Relaxed structures from a DFT study of V at the Σ3 (112)[1-10] symmetric tilt grain boundary in fcc Cu

They can include metastable forms and reference structures, such as a clean host or a free molecule. Learned potentials proposed many of the starting structures, and made any amorphous part.

A slab (Cu231V, net moment 3.2 μB), relaxed in r2SCAN with the first 20 atoms held:
232
Lattice="5.0567 6.1932 0 -5.0567 6.1932 0 0 0 54.39" pbc="T T F"
Cu -2.526 3.67 26.237
Cu 0.003 3.67 26.237
Cu 2.531 3.67 26.237
Cu 0.003 9.863 26.237
Cu -3.79 5.796 26.675
Cu -1.262 5.796 26.675
Cu 1.267 5.796 26.675
Cu 3.795 5.796 26.675
Cu -1.262 1.969 27.656
Cu 1.267 1.969 27.656
Cu -1.262 8.162 27.656
Cu 1.267 8.162 27.656
Cu 0.003 0.103 28.703
Cu -1.262 4.193 28.675
Cu 1.267 4.193 28.675
Cu -2.526 6.297 28.703
Cu 0.003 6.297 28.703
Cu 2.531 6.297 28.703
Cu -1.262 10.386 28.675
Cu 1.267 10.386 28.675
Cu -1.276 10.085 6.39
Cu -1.276 3.729 6.459
Cu 1.296 3.691 6.453
Cu 1.209 9.885 6.453
Cu -2.566 5.719 7.08
Cu 0.014 5.719 7.08
Cu 2.503 5.809 7.091
Cu 0.001 12.002 7.091
V -1.276 7.866 7.575
Cu -1.276 1.637 7.756
Cu 1.218 1.621 7.769
Cu 1.287 7.814 7.768
Cu 2.508 3.731 8.548
Cu -0.005 9.925 8.548
Cu -2.54 3.682 8.553
Cu -0.014 3.682 8.553
Cu -3.791 5.808 9.274
Cu -1.277 5.788 9.258
Cu 1.237 5.808 9.274
Cu 3.78 5.807 9.262
Cu -0.014 1.663 10
Cu -2.532 7.867 9.969
Cu -0.02 7.867 9.969
Cu 2.519 7.856 10.001
Cu -1.276 3.732 10.731
Cu 1.252 3.736 10.723
Cu -1.275 9.934 10.714
Cu 1.254 9.929 10.723
Cu -2.537 5.803 11.454
Cu -0.013 5.802 11.455
Cu 2.516 5.798 11.454
Cu -0.009 11.992 11.454
Cu -1.274 1.666 12.188
Cu 1.257 1.671 12.182
Cu -1.274 7.864 12.175
Cu 1.252 7.864 12.182
Cu -2.539 3.734 12.912
Cu -0.008 3.733 12.912
Cu 2.522 3.732 12.91
Cu -0.012 9.925 12.91
Cu -3.802 5.798 13.645
Cu -1.273 5.798 13.644
Cu 1.256 5.798 13.645
Cu 3.784 5.795 13.647
Cu -0.008 1.667 14.374
Cu -2.535 7.86 14.372
Cu -0.008 7.86 14.372
Cu 2.521 7.86 14.374
Cu -1.271 3.73 15.1
Cu 1.258 3.73 15.101
Cu -1.271 9.923 15.104
Cu 1.257 9.924 15.101
Cu -2.534 5.792 15.834
Cu -0.007 5.792 15.834
Cu 2.521 5.793 15.834
Cu -0.006 11.986 15.834
Cu -1.27 1.663 16.562
Cu 1.259 1.663 16.56
Cu -1.27 7.856 16.561
Cu 1.258 7.856 16.56
Cu -2.533 3.725 17.295
Cu -0.005 3.725 17.295
Cu 2.523 3.726 17.297
Cu -0.005 9.919 17.296
Cu -3.796 5.787 18.023
Cu -1.268 5.788 18.025
Cu 1.26 5.787 18.024
Cu 3.789 5.788 18.022
Cu -0.002 1.659 18.746
Cu -2.532 7.853 18.746
Cu -0.003 7.853 18.746
Cu 2.525 7.853 18.746
Cu -1.267 3.722 19.495
Cu 1.262 3.722 19.495
Cu -1.266 9.916 19.495
Cu 1.262 9.915 19.495
Cu -2.531 5.783 20.211
Cu -0.001 5.783 20.211
Cu 2.527 5.783 20.21
Cu -0.002 11.976 20.211
Cu -1.265 1.656 20.929
Cu 1.263 1.656 20.929
Cu -1.265 7.849 20.928
Cu 1.263 7.849 20.929
Cu -2.529 3.717 21.703
Cu -0.001 3.717 21.703
Cu 2.528 3.717 21.702
Cu 0 9.911 21.702
Cu -3.792 5.774 22.392
Cu -1.264 5.774 22.392
Cu 1.265 5.774 22.392
Cu 3.793 5.774 22.392
Cu 0.001 1.652 23.104
Cu -2.527 7.845 23.104
Cu 0.001 7.846 23.104
Cu 2.53 7.846 23.104
Cu -1.262 3.711 23.931
Cu 1.266 3.711 23.931
Cu -1.262 9.905 23.931
Cu 1.266 9.904 23.931
Cu -2.526 5.763 24.555
Cu 0.002 5.763 24.555
Cu 2.531 5.763 24.556
Cu 0.002 11.956 24.556
Cu -1.261 1.648 25.266
Cu 1.268 1.648 25.266
Cu -1.261 7.842 25.266
Cu 1.268 7.841 25.266
Cu 0.004 2.363 29.819
Cu -2.525 8.556 29.82
Cu 0.004 8.556 29.82
Cu 2.532 8.556 29.82
Cu -3.789 6.604 30.742
Cu -1.26 6.604 30.742
Cu 1.268 6.604 30.742
Cu 3.797 6.604 30.742
Cu -2.523 4.52 31.043
Cu 0.005 4.52 31.043
Cu 2.533 4.52 31.044
Cu 0.005 10.713 31.043
Cu -1.259 2.549 32.007
Cu 1.269 2.55 32.007
Cu -1.259 8.743 32.007
Cu 1.269 8.743 32.007
Cu 0.004 0.493 32.82
Cu -2.525 6.686 32.82
Cu 0.004 6.686 32.82
Cu 2.532 6.686 32.82
Cu -1.262 4.623 33.361
Cu 1.267 4.623 33.361
Cu -1.262 10.816 33.361
Cu 1.267 10.816 33.361
Cu 0.003 2.585 34.195
Cu -2.526 8.778 34.195
Cu 0.003 8.778 34.195
Cu 2.531 8.778 34.195
Cu -3.791 6.707 34.951
Cu -1.263 6.707 34.951
Cu 1.266 6.707 34.951
Cu 3.794 6.707 34.951
Cu -2.528 4.646 35.605
Cu 0 4.646 35.605
Cu 2.529 4.646 35.605
Cu 0 10.839 35.605
Cu -1.264 2.59 36.381
Cu 1.264 2.59 36.381
Cu -1.264 8.784 36.381
Cu 1.264 8.783 36.381
Cu -0.002 0.522 37.118
Cu -2.53 6.715 37.118
Cu -0.002 6.715 37.118
Cu 2.527 6.715 37.118
Cu -3.795 4.655 37.818
Cu -1.267 4.655 37.818
Cu 1.262 4.655 37.818
Cu 3.79 4.655 37.818
Cu -0.002 2.594 38.567
Cu -2.531 8.787 38.567
Cu -0.003 8.787 38.567
Cu 2.526 8.787 38.567
Cu -3.796 6.722 39.3
Cu -1.268 6.722 39.3
Cu 1.261 6.722 39.3
Cu 3.789 6.722 39.3
Cu -2.533 4.659 40.017
Cu -0.005 4.659 40.017
Cu 2.524 4.659 40.017
Cu -0.005 10.853 40.017
Cu -1.27 2.598 40.753
Cu 1.259 2.598 40.753
Cu -1.27 8.791 40.753
Cu 1.259 8.791 40.753
Cu -0.007 0.532 41.485
Cu -2.535 6.725 41.485
Cu -0.006 6.726 41.485
Cu 2.522 6.726 41.485
Cu -3.799 4.663 42.215
Cu -1.271 4.663 42.215
Cu 1.258 4.663 42.215
Cu 3.786 4.663 42.215
Cu -0.007 2.601 42.942
Cu -2.535 8.794 42.942
Cu -0.007 8.794 42.943
Cu 2.521 8.794 42.942
Cu -3.801 6.729 43.673
Cu -1.272 6.729 43.673
Cu 1.256 6.729 43.673
Cu 3.784 6.729 43.673
Cu -2.538 4.66 44.41
Cu -0.009 4.66 44.41
Cu 2.519 4.66 44.41
Cu -0.009 10.854 44.41
Cu -1.274 2.604 45.129
Cu 1.254 2.604 45.129
Cu -1.274 8.798 45.129
Cu 1.254 8.798 45.129
Cu -0.01 0.504 45.842
Cu -2.539 6.697 45.842
Cu -0.01 6.697 45.842
Cu 2.518 6.697 45.842
Cu -1.275 4.646 46.641
Cu 1.254 4.646 46.641
Cu 3.782 4.646 46.641
Cu 1.254 10.839 46.641
Cu -0.01 2.603 47.296
Cu -2.538 8.796 47.296
Cu -0.01 8.796 47.296
Cu 2.518 8.796 47.296
Cu -3.802 6.77 47.925
Cu -1.274 6.77 47.925
Cu 1.254 6.77 47.925
Cu 3.783 6.77 47.925
